{"compound": "HgSe0.381Te0.619", "space_group": "P3221", "system": "random alloy", "method": "r2SCAN+rVV10", "mean nearest neighbour distances (Hg–Se) [Å]": 2.55, "mean nearest neighbour distances (Hg–Te) [Å]": 2.71}
{"compound": "Ca2Ga1.5Al0.5O5", "space_group": "#46", "system": "random solid solution", "method": "r2SCAN", "mean nearest neighbour distances (Ga–O) [Å]": 1.94, "mean nearest neighbour distances (Al–O) [Å]": 1.86}
{"compound": "LaSc0.875In0.125O3", "space_group": "#62", "system": "random solid solution", "method": "r2SCAN", "mean nearest neighbour distances (In–O) [Å]": 2.16, "mean nearest neighbour distances (Sc–O) [Å]": 2.11}
{"compound": "CuSc0.9Al0.1O2", "space_group": "#194", "system": "random solid solution", "method": "r2SCAN", "mean nearest neighbour distances (Al–O) [Å]": 1.95, "mean nearest neighbour distances (Sc–O) [Å]": 2.11}
{"compound": "Zr0.25Sc0.75B12", "space_group": "Fm-3m", "system": "random alloy", "method": "r2SCAN", "mean nearest neighbour distances (Zr–B) [Å]": 2.75, "mean nearest neighbour distances (Sc–B) [Å]": 2.75}
{"compound": "Ir0.75Ru0.25O2", "space_group": "#136", "system": "random solid solution", "method": "r2SCAN", "mean nearest neighbour distances (Ru–O) [Å]": 1.98, "mean nearest neighbour distances (Ir–O) [Å]": 1.98}
{"compound": "GaSe0.636Te0.364", "space_group": "#194", "system": "random solid solution", "method": "r2SCAN+rVV10", "mean nearest neighbour distances (Ga–Te) [Å]": 2.64, "mean nearest neighbour distances (Ga–Se) [Å]": 2.47}
{"compound": "Zr3Si0.25As0.75", "space_group": "#86", "system": "random solid solution", "method": "r2SCAN", "mean nearest neighbour distances (Zr–Si) [Å]": 2.81, "mean nearest neighbour distances (Zr–As) [Å]": 2.83}
{"compound": "Hf0.5V0.5B2", "space_group": "#191", "system": "random solid solution", "method": "r2SCAN", "mean nearest neighbour distances (V–B) [Å]": 2.39, "mean nearest neighbour distances (Hf–B) [Å]": 2.44}
{"compound": "Rh0.083Sb1.917Se3", "space_group": "#62", "system": "random solid solution", "method": "r2SCAN+rVV10", "mean nearest neighbour distances (Sb–Se) [Å]": 2.91, "mean nearest neighbour distances (Rh–Se) [Å]": 2.55}
{"compound": "SrGe0.125Si0.875O3", "space_group": "#15", "system": "random solid solution", "method": "r2SCAN", "mean nearest neighbour distances (Si–O) [Å]": 1.63, "mean nearest neighbour distances (Ge–O) [Å]": 1.75}
{"compound": "MoSe0.733Te1.267", "space_group": "P63/mmc", "system": "random alloy", "method": "r2SCAN+rVV10", "mean nearest neighbour distances (Mo–Se) [Å]": 2.54, "mean nearest neighbour distances (Mo–Te) [Å]": 2.72}
{"compound": "Mo0.65Zr0.35Se2", "space_group": "R3m", "system": "random alloy", "method": "r2SCAN+rVV10", "mean nearest neighbour distances (Mo–Se) [Å]": 2.55, "mean nearest neighbour distances (Zr–Se) [Å]": 2.67}
{"compound": "Cu0.5Ag0.5GaSe2", "space_group": "I-42d", "system": "random alloy", "method": "r2SCAN", "mean nearest neighbour distances (Cu–Se) [Å]": 2.43, "mean nearest neighbour distances (Ag–Se) [Å]": 2.62}
{"compound": "CaSn0.375V0.625O3", "space_group": "#62", "system": "random solid solution", "method": "r2SCAN+U", "mean nearest neighbour distances (V–O) [Å]": 1.95, "mean nearest neighbour distances (Sn–O) [Å]": 2.04}
{"compound": "Mn0.25V0.75O2", "space_group": "#62", "system": "random solid solution", "method": "r2SCAN+U", "mean nearest neighbour distances (V–O) [Å]": 1.93, "mean nearest neighbour distances (Mn–O) [Å]": 1.91}
{"compound": "CdS0.886Te0.114", "space_group": "#216", "system": "random solid solution", "method": "r2SCAN+rVV10", "mean nearest neighbour distances (Cd–Te) [Å]": 2.78, "mean nearest neighbour distances (Cd–S) [Å]": 2.54}
{"compound": "CuGaS1.5Se0.5", "space_group": "I-42d", "system": "random alloy", "method": "r2SCAN", "mean nearest neighbour distances (Cu–S) [Å]": 2.29, "mean nearest neighbour distances (Cu–Se) [Å]": 2.42, "mean nearest neighbour distances (Ga–S) [Å]": 2.30, "mean nearest neighbour distances (Ga–Se) [Å]": 2.40}
{"compound": "Cd0.25Zn0.75Se", "space_group": "P63mc", "system": "random alloy", "method": "r2SCAN+rVV10", "mean nearest neighbour distances (Cd–Se) [Å]": 2.62, "mean nearest neighbour distances (Zn–Se) [Å]": 2.45}
{"compound": "SrScTbS4", "space_group": "#62", "system": "random solid solution", "method": "r2SCAN", "mean nearest neighbour distances (Sc–S) [Å]": 2.62, "mean nearest neighbour distances (Tb–S) [Å]": 2.74}
{"compound": "Cd0.364Mg0.636Se", "space_group": "P63mc", "system": "random alloy", "method": "r2SCAN+rVV10", "mean nearest neighbour distances (Cd–Se) [Å]": 2.64, "mean nearest neighbour distances (Mg–Se) [Å]": 2.57}
{"compound": "Cu2GeTe0.733S2.267", "space_group": "#44", "system": "random solid solution", "method": "r2SCAN+rVV10", "mean nearest neighbour distances (Cu–Te) [Å]": 2.54, "mean nearest neighbour distances (Cu–S) [Å]": 2.29, "mean nearest neighbour distances (Ge–Te) [Å]": 2.59, "mean nearest neighbour distances (Ge–S) [Å]": 2.30}
{"compound": "LaCu0.125Ga0.875O3", "space_group": "R-3c", "system": "random alloy", "method": "r2SCAN", "mean nearest neighbour distances (Cu–O) [Å]": 1.98, "mean nearest neighbour distances (Ga–O) [Å]": 1.97}
{"compound": "CaAl1.25Lu0.75O4", "space_group": "#62", "system": "random solid solution", "method": "r2SCAN", "mean nearest neighbour distances (Lu–O) [Å]": 2.19, "mean nearest neighbour distances (Al–O) [Å]": 1.98}